- InGaZnO4 (amorphous, quench rate = 270 K/ps), O atom (bonded to 1 Ga and 2 Zn; to 1 In, 1 Ga and 2 Zn without the defect; 2.66 Å from the defect) at an O vacancy holding one H (charge -1; as H on metal; the missing O was bonded to 2 In and 2 Ga; nearest metals Ga at 1.8 Å, Ga at 2.3 Å, In at 2.5 Å, Zn at 3.4 Å and In at 3.5 Å): r2SCAN meta-GGA (remark: such values missed their lab check; a learned potential made the glass; the structure isn't a minimum in HSE06; it may ionize in a larger cell; metals trap two of the electrons, and in HSE06 such forms are almost never as stable as charge +1; includes a lasting rearrangement of the glass; the sign means little, as η is near 1) NQCC C_Q for ¹⁷O 5.35 MHz, electric-field-gradient (EFG) asymmetry η 0.97